First-principles data

DFT (r2SCAN) run on SiC [P63mc], wurtzite structure, in shear on (10-10) along [-12-10], other stresses relaxed finished: change in volume when sheared to 1.4% strain = 0.0 %, change in volume when sheared to 3.5% strain = 0.0 %, change in volume when sheared to 7% strain = 0.0 %, change in volume when sheared to 10.5% strain = 0.0 %, change in volume when sheared to 14% strain = 0.0 %, change in volume when sheared to 17.5% strain = -0.1 %
DD-r²SCAN run on tetragonal HfSiO4 [I41/amd, No. 141], Sn_{Hf} center, overall spin moment 0 μB when the defect charge is 0, 1 μB when it is -1 (remark: one charge is never the lowest (negative U)) finished: configuration-coordinate difference ΔQ between the q = 0 and q = -1 equilibrium geometries = 2.08 amu^½ Å, peak atomic displacement for the 0/-1 charge-state pair = 0.13 Å
hybrid DFT (HSE06) run on rutile SnO2 [P42/mnm], Zn on Sn's site, charge +1, spin 3/2, about Cs symmetry, nucleus: Sn with 6 O at 2.00 to 2.16 Å, 2.16 Å from the atom with the most spin, mean of 2 alike (remark: a lower, rearranged state exists; the isotropic part lacks core polarization) finished: isotropic component of the tin-119 hyperfine tensor = 47.7 MHz, ¹¹⁹Sn dipolar hyperfine coupling T (A∥ = a_iso + 2T) = 2.13 MHz
ωB97X-D3(BJ) run on SnH(CH3)3 + H2 → SnH2(CH3)2 + CH4 (gas-phase protonolysis) finished: length of the newly formed Sn–H bond in the first product = 1.71 Å, Sn-H Mayer BO (bond formed, product 1) = 0.94, q_Sn (Hirshfeld, product 1) = 0.43 e, interatomic distance R(H-C) of the newly created bond in the second product = 1.10 Å, Mayer bond order of the new H-C bond in the second product = 1.00
rev-vdW-DF2 run on bare (001) surface of the monoclinic polymorph of HfO2, ordered monolayer of the phosphonic acid C7H9O3P (R-PO(OH)2 → RPO3H* + H*, R = benzyl, H* on a surface anion), molecules packed at 2.53 per nm², 2 to a cell (remark: this kind of calculation missed its lab check; protons moved, so the layer isn't quite the equation's product; includes a rearrangement of the surface) finished: monolayer thickness d between the uppermost atoms of the uncoated substrate and of the molecules, neglecting H = 4.5 Å
binary-encounter-Bethe (BEB) theory on G0W0 levels//ωB97X-D3(BJ) run on gaseous Hf(NH2)(NMe2)2, name: amidobis(dimethylamido)hafnium (remark: not checked against measurements) finished: 50 eV total electron ionisation (EI) cross-section = 25.4 Å², 70 eV total electron ionisation (EI) cross-section = 26.4 Å², 100 eV total electron ionisation (EI) cross-section = 25.4 Å², 200 eV total electron ionisation (EI) cross-section = 19.9 Å², 500 eV total electron ionisation (EI) cross-section = 11.6 Å², 1000 eV total electron ionisation (EI) cross-section = 7.00 Å²
rev-vdW-DF2 run on adsorbate-free Ni(111) surface, ordered monolayer of the amine C4H11N (R-NH2 → RNH2*, R = butyl), molecules packed at 4.81 per nm², 1 to a cell (remark: not checked against measurements) finished: monolayer formation energy per molecule from the uncoated substrate and the vapor (negative values favorable) = -1.10 eV, grafting energy per unit area from the vapour onto the ungrafted surface (negative = favourable) = -5.3 eV/nm², substrate workfunction (WF) before SAM deposition = 5.37 eV
rev-vdW-DF2//r²SCAN+rVV10 run on α-cristobalite SiO2(101) with 4.9 single silanols per nm², etch step H(g) → H (on its neighbour O), with none of the surface's bonds parted, though O-Si is stretched to 2.3 Å (the first reaction of H• near the Si-O back bond of (*O)2(*S)SiF; S in place of one of the site's O neighbours), 1.63 nm² cell (remark: r2SCAN+rVV10 missed its lab check on barriers; another bond may react more easily; semilocal DFT tends to lower or remove radicals' barriers) finished: intrinsic barrier from the adsorbed state = 1.20 eV, ETS − E_separated reactants = 1.12 eV, Ea,rev = 0.60 eV, maximum energy climb along the reaction path, from any state to a later one = 1.20 eV
hybrid DFT (HSE06) run on amorphous SiO2 on an amorphous InGaZnO4 substrate, In atom (bonded to 4 O at 1.98 to 2.32 Å; 2.9 Å from the defect's centre; 1.6 Å into the amorphous SiO2 from the interface) at an O vacancy with added N (charge +5; 0.5 Å into the amorphous InGaZnO4 from the interface) in a stack (remark: one small model of the interface; includes a wider rearrangement of the stack; an unsure alignment; atoms move off their sites; the passivant doesn't stay bonded at the defect) finished: ground-state intrinsic atomic orbital charge q_IAO of In = 1.37 e
HSE06 on r²SCAN geometries run on amorphous InGaZnO_x (In/Ga/Zn molar ratio 1/1/4), O atom (bonded to 1 In and 3 Zn; 3.77 Å from the defect) at an O vacancy holding one H (charge +1; as H on metal; the missing O was bonded to 2 In and 2 Zn; nearest metals In at 1.9 Å, Zn at 2.0 Å, Zn at 2.2 Å, In at 3.0 Å and Ga at 3.0 Å) (remark: such values missed their lab check; a learned potential made the glass) finished: ¹⁷O quadrupolar coupling constant C_Q = 2.77 MHz
r²SCAN+rVV10 on rev-vdW-DF2 geometries run on adsorbate-free Al(111) surface, ordered monolayer of the phosphonic acid C11H23O3P (R-PO(OH)2 → RPO3H* + ½ H2, R = undec-10-enyl), molecules packed at 4.84 per nm², 1 to a cell (remark: not checked against measurements) finished: substrate workfunction (WF) before SAM deposition = 4.21 eV
DD-PBE0 on HSE06 geometries run on InGaZnO4 [P2/m], W on In's site next to Zn on Ga's site, Ga and Zn ordered in rows, charge +1, spin 1/2, on the In site with 6 O at a mean 2.19 Å, about C1 symmetry, nucleus: Zn with 5 O at 1.96 to 2.25 Å, part of the defect, 3.68 Å from the atom with the most spin finished: ⁶⁷Zn quadrupolar coupling constant CQ = 20.0 MHz, net spin within the atom's Voronoi cell = 0.000 electrons
DFT (r2SCAN) run on tetragonal MoSi2 [I4/mmm, No. 139], Cl bound to the Mo vacancy (remark: not checked against measurements) finished: common logarithm of the vacancy content per matrix atom that puts half of the Cl in Cl–vacancy complexes at 100 °C = -79.0, common logarithm of the vacancy content per matrix atom that puts half of the Cl in Cl–vacancy complexes at 400 °C = -43.7, common logarithm of the vacancy content per matrix atom that puts half of the Cl in Cl–vacancy complexes at 800 °C = -27.3
HSE06 on r²SCAN geometries run on amorphous InGaZnO_x (In/Ga/Zn molar ratio 2/1/3), Zn atom (bonded to 4 O; 3.82 Å from the defect) (the lower in coupling of 2 such) at interstitial H (charge +1; as a hydroxyl; nearest metals Ga at 2.4 Å, In at 2.5 Å, Zn at 2.6 Å, Zn at 2.7 Å and In at 3.2 Å) (remark: such values missed their lab check; a learned potential made the glass; includes a lasting rearrangement of the glass) finished: ⁶⁷Zn quadrupole coupling constant (C_Q) = -20.6 MHz
LAK on r²SCAN geometries run on amorphous InGaZnO_x (In/Ga/Zn molar ratio 4/1/1), O atom (neighbours In at 2.03 Å (which has 4 O), Zn at 2.07 Å (5 O), In at 2.08 Å (5 O); 2.81 Å from the defect) at an O vacancy (charge 0; the missing O was bonded to 4 In; nearest metals In at 2.0 Å, In at 2.1 Å, In at 2.5 Å, In at 2.7 Å and Ga at 3.4 Å) (remark: such values missed their lab check; a learned potential made the glass) finished: ¹⁷O quadrupolar coupling constant C_Q = 5.57 MHz, ηQ = 0.50
r²SCAN with HSE06 band edges run on orthorhombic Ta3N5 [Cmcm, No. 63], Be_{Ta} center, 8f position, CN = 6 (N), average neighbour distance 2.09 Å (remark: a charge may not be stable; such peaks were too low in GaN) finished: emission peak energy for radiative hole capture in charge state 0 = 0.78 eV
r²SCAN+rVV10 run on antipolar orthorhombic (Pbca) ZrO2 with N on 3.12% of the anion sites and compensating vacancies on 1.56% of the O sites, clamped to the polar phase's (001) plane at -2% biaxial strain, in its own lowest orientation, Zr32O61N2 cell finished: mean net Bader charge of Zr = 2.67 e, mean net Bader charge of O = -1.35 e, mean net Bader charge of N = -1.68 e
DFT (r2SCAN) run on amorphous In-Ga oxide (In:Ga = 1:5), Ga atom (bonded to 5 O at 1.88 to 2.13 Å), defect-free, quenched sample 8 (remark: such values missed their lab check; a learned potential made the glass) finished: quadrupole interaction constant C_Q of the ⁷¹Ga nucleus = 13.5 MHz, ηQ = 0.47
optB88-vdW//rev-vdW-DF2 run on AlI3/CoAl(110) adsorption system (Al/Co-terminated, 3.3 PF3/nm² preadsorbed), periodic surface cell of 0.91 square nanometres (remark: the same calculation in rev-vdW-DF2 missed its lab check on clean surfaces; an adsorbed state may be short-lived) finished: adsorbate binding energy (negative = attractive) = -2.18 eV
RPBE-D3(0) on r²SCAN+rVV10 geometries run on one S atom on free-standing monolayer h-BN with a tetravacancy centred on a missing N (the N and its three neighbours) whose 6 edge atoms are O, at its landing site finished: net spin moment = 2 μB
hybrid DFT (HSE06) run on interstitial H near the interface of Al2O3 on cation-terminated In0.5Ga0.5As(001), 4.4 Å into the amorphous Al2O3 from interface 1, the upper cation-terminated (001) face of In0.5Ga0.5As against Al2O3, bonded to 1 O at charge +1, bonded to 1 Al at charge -1, Fermi level at the VBM of In0.5Ga0.5As, against H2 molecules (remark: one site in one model; not converged with the cell's size; its depth differs with its charge; not checked against measurements) finished: defect formation energy in charge state +1 = -1.44 eV
DFT (r2SCAN) run on cubic Al2Pt [Fm-3m, No. 225], Co impurity, Δμi ≤ 0 and vacancy E_f ≥ 0 as the only bounds on the rich limits, no limits from other compounds (remark: this method missed its lab check) finished: equilibrium Ea for Al-vacancy-assisted diffusion from the ground-state site, Pt-rich = 1.89 eV, equilibrium activation energy for diffusion by the Al vacancy mechanism, relative to its most stable site (Al-rich limit) = 5.70 eV
DFT (PBEsol) run on H/Si(100)-(2×1) at 1 ML coverage (one H on each dimerized Si), band of the C-H stretch of CH bonded to two C (5 modes per cell) at the reacting site after the step Si-H* + SiPh(OMe)3 → Si-SiPh(OMe)2* + MeOH, slab model with a cell area of 1.2 nm² (remark: not checked against measurements; the product may have lower forms) finished: surface-normal component of the infrared intensity per cell = 8.1 km/mol
PBEsol ΔSCF on r²SCAN+rVV10 geometries run on bare β-Si3N4(0001), Ga atom (in C2H5Ga; bonded to C, and to 3 N of the surface) of reacted GaEt3 (split into C2H5Ga (on N) and 2 × C2H5 (on Si)), coverage 0.67 per nm² (remark: not checked against measurements; the surface is metastable, as it has a lower form; other products may be lower) finished: ΔEB(Ga 2p3/2) referenced to Ga bonded to 3 C in gas-phase Ga(C2H5)3 = 0.16 eV